Crystal & Method & Remark & Result \\
\hline
C substituting for S in free-standing monolayer 2H-MoS2 & dielectric-dependent range-separated hybrid r²SCAN & a charge is only barely stable & stable charge state at midgap Fermi level 0.00 e; upper end of the range of stable charges 1 e; lower limit of the stable charge-state range -1 e \\
WSe2 (2H, freestanding monolayer, 4% biaxial tension) with O in place of one Se atom & HSE & - & stable charge state at midgap Fermi level 0.00 e; lone stable charge state 0.00 e \\
single Se atom adsorbed on a suspended 2H-WS2 monolayer & r²SCAN+rVV10 & - & stable charge state at midgap Fermi level 0.00 e \\